Simulation summary

With rev-vdW-DF2, we obtain for a free-standing 2D crystal of Pt2SSe3 (space group Pm, no. 6) (layer number N = 1) a calculated band gap Eg of 1.35 eV.